Simulation summary

HfO2 (space group Pca21), Al on Hf's site next to F on O's site, charge +1, spin 1/2, on the O site with 3 Hf at a mean 2.10 Å, about C1 symmetry, nucleus: Hf with 7 O at 2.01 to 2.30 Å, 2.3 Å from the atom with the most spin; HSE06 (remark: a lower, rearranged state exists; the electron may be partly the host's own; the isotropic part lacks core polarization); isotropic ¹⁷⁷Hf hyperfine coupling a: -9.11 MHz; axial ¹⁷⁷Hf hyperfine coupling b (A∥ = a + 2b): -0.23 MHz
HZO (space group Pc, No. 7), Al_{Hf}–N_{O} pair, polar orthorhombic phase, Hf and Zr in alternate (001) planes, charge +1, spin 1/2, on the O site with 2 Hf and 1 Zr at a mean 2.11 Å, about C1 symmetry, nucleus: Hf with 7 O at 2.08 to 2.29 Å, 3.13 Å from the atom with the most spin; DD-PBE0 on HSE06 geometries (remark: the isotropic part lacks core polarization); isotropic ¹⁷⁷Hf hyperfine coupling a: 24.6 MHz; axial ¹⁷⁷Hf hyperfine coupling b (A∥ = a + 2b): 2.21 MHz
hafnium silicate (space group I41/amd, No. 141), Ti_{Hf}–V_{Si} pair, charge -3, spin 1/2, about Cs symmetry, nucleus: Hf with 8 O at 2.05 to 2.27 Å, 2.05 Å from the atom with the most spin; r²SCAN on HSE06 geometries (remark: the isotropic part lacks core polarization); isotropic ¹⁷⁷Hf hyperfine coupling a: -9.43 MHz; axial ¹⁷⁷Hf hyperfine coupling b (A∥ = a + 2b): 2.48 MHz